Computed values

We ran SevenNet-0 (machine-learned potential) on the (110) facet of tetragonal zirconium(IV) silicate (ZrSiO4) (No. 141) (film thickness 9.4 Å) and found that its surface energy is 1.12 J/m2.

We ran PBEsol on the (111) facet of AuCu3-type YIn3 (No. 221) (film thickness 10.5 Å) and found that its surface energy is 0.84 J/m2.

We ran PBE+D3(BJ) on the (100) facet of guanajuatite (dibismuth triselenide) (film thickness 17.5 Å) (remark: doubtful: it includes the strain energy of another functional's geometry) and found that its surface energy is 0.31 J/m2.

We ran LDA on the (10-10) surface of LiCaP (P-62m) (12.0 Å film) (remark: doubtful: it includes the strain energy of another functional's geometry) and found that its surface energy is 1.15 J/m2.

When the (010) facet of orthorhombic HfTaSi (No. 46) (film thickness 9.5 Å) is calculated with SevenNet-l3i5 (machine-learned potential), the surface energy is 2.37 J/m2.

When the (100) surface of Fe2As (P4/nmm) (8.9 Å film) is calculated with r2SCAN (remark: doubtful: it includes the strain energy of another functional's geometry), the surface energy is 1.07 J/m2.

When the (110) facet of tetragonal HfZrCN (No. 123) (film thickness 4.6 Å) is calculated with PBE, the surface energy is 1.60 J/m2.

We ran revPBE+D3(BJ) on the (110) surface of Sb2AsS2 (C2/m) (14.7 Å film) (remark: doubtful: it includes the strain energy of another functional's geometry) and found that its surface energy is 0.97 J/m2.

When the (100) facet of orthorhombic VWN2 (No. 44) (film thickness 7.1 Å) is calculated with PBE, the surface energy is 2.56 J/m2.

When the (010) surface of InSn (C2/m) (8.5 Å film) is calculated with PBE (remark: doubtful: it includes the strain energy of another functional's geometry), the surface energy is 0.35 J/m2.

When the (010) facet of orthorhombic ordered In0.5Ga0.5N (No. 26) (film thickness 11.7 Å) is calculated with PBEsol, the surface energy is 1.55 J/m2.

We ran SevenNet-0 (machine-learned potential) on the (010) facet of brookite titanium(IV) oxide (No. 61) (film thickness 4.6 Å) and found that its surface energy is 0.54 J/m2. In experiments on TiO2 (brookite, Pbca), the mean surface energy is 1 J/m² (calorimetry).

When the (100) surface of ScCu2PS2 (I4/mmm) (5.5 Å film) is calculated with PET-OMat-S (machine-learned potential), the surface energy is 0.56 J/m2.

We ran PBE+D3 on the (11-20) surface of ZnGeN2 (R3m) (9.5 Å film) (remark: doubtful: it includes the strain energy of another functional's geometry) and found that its surface energy is 1.46 J/m2.

We ran PBEsol on the (100) surface of InGaTe5 (I-4) (7.9 Å film) and found that its surface energy is 0.23 J/m2.

When the (10-10) surface of hcp Ag (P63/mmc) (12.3 Å film) is calculated with revPBE (remark: doubtful: it includes the strain energy of another functional's geometry), the surface energy is 0.62 J/m2. As measured, Ag (Fm-3m) has a mean surface energy of 1.14 J/m².

We ran PBE+D3(BJ) on the (100) facet of tetragonal CuIn2PS2 (No. 119) (film thickness 8.0 Å) and found that its surface energy is 0.75 J/m2.

When the (11-20) facet of WC-type niobium(III) nitride (film thickness 5.9 Å) is calculated with r2SCAN+SOC (remark: doubtful: it includes the strain energy of another functional's geometry), the surface energy is 3.13 J/m2.

When the (100) facet of orthorhombic Ag3Sn (film thickness 12.2 Å) is calculated with PBE, the surface energy is 0.57 J/m2.

When the (100) facet of tetragonal ordered Ga0.2Al0.8As (No. 82) (film thickness 18.0 Å) is calculated with MACE-MPA-0+D3(BJ) (machine-learned potential), the surface energy is 1.35 J/m2.

When the (100) facet of tetragonal ordered CdSe0.8Te0.2 (No. 119) (film thickness 4.5 Å) is calculated with TPSS (remark: doubtful: it includes the strain energy of another functional's geometry), the surface energy is 0.20 J/m2.

We ran PBE on the (11-20) surface of Sr2N (R-3m) (3.8 Å film) (remark: doubtful: it includes the strain energy of another functional's geometry) and found that its surface energy is 0.42 J/m2.

When the (11-20) facet of h-scandium(III) nitride (film thickness 9.2 Å) is calculated with LDA (remark: doubtful: it includes the strain energy of another functional's geometry), the surface energy is 1.70 J/m2.

We ran BLYP on the (010) surface of NiAgCu2 (P21/m) (7.9 Å film) (remark: doubtful: it includes the strain energy of another functional's geometry) and found that its surface energy is 0.63 J/m2.

We ran r2SCAN on the (110) facet of body-centered cubic elemental potassium (film thickness 11.1 Å) (remark: doubtful: it includes the strain energy of another functional's geometry) and found that its surface energy is 0.11 J/m2. When K (bcc, Im-3m) is measured, the mean surface energy is 0.149 J/m².

When the (110) facet of tetragonal Cs3BrI2 (No. 123) (film thickness 9.4 Å) is calculated with PBEsol, the surface energy is 0.13 J/m2.

We ran optB88-vdW on the (100) facet of orthorhombic perovskite strontium zirconium trioxide (No. 62) (film thickness 8.7 Å) (remark: doubtful: it includes the strain energy of another functional's geometry) and found that its surface energy is 1.48 J/m2.

We ran LDA on the (100) surface of AlBP2 (C2/m) (17.6 Å film) (remark: doubtful: it includes the strain energy of another functional's geometry) and found that its surface energy is 0.88 J/m2.

When the (100) facet of orthorhombic GaAl2As3 (No. 44) (film thickness 6.0 Å) is calculated with PBEsol, the surface energy is 0.82 J/m2.

We ran BLYP on the (11-20) facet of rhombohedral Ti2PtNiGe2 (No. 160) (film thickness 6.1 Å) (remark: doubtful: it includes the strain energy of another functional's geometry) and found that its surface energy is 1.71 J/m2.

When the (100) facet of orthorhombic titanium orthosilicate (TiSiO4) (No. 65) (film thickness 9.4 Å) is calculated with MACE-MPA-0 (machine-learned potential), the surface energy is 0.71 J/m2.

When the (11-20) facet of trigonal lutetium(III) fluoride (LuF3) (No. 164) (film thickness 5.8 Å) is calculated with PBEsol (remark: doubtful: it includes the strain energy of another functional's geometry), the surface energy is 0.54 J/m2.